monoclinic lead chromate(001) slab (space group P21/c, #14), t_film = 6.9 Å by GGA-PBEsol (remark: doubtful) -> mean nearest-neighbour (NN) spacing 1.777 Å, geometric slab thickness excluding atomic radii 6.473 Å, shortest interatomic distance d_min 1.603 Å